Simulation summary

| formula | functional | remark | result |
|---|---|---|---|
| In(101)/MoN-terminated MoN(11−20) interface | r²SCAN+rVV10 | - | work of interfacial separation per unit area 2.09 J m-2; Wad (capped at 2γ_metal) 1.03 J m-2; θc 0 °; interfacial separation 2.21 Å |
| Ccce AuSn4(110) on P42/ncm AuBr(001), fit 2 | r²SCAN+rVV10 | this method failed a lab check: work of separation | interface separation energy 0.244 J m-2 |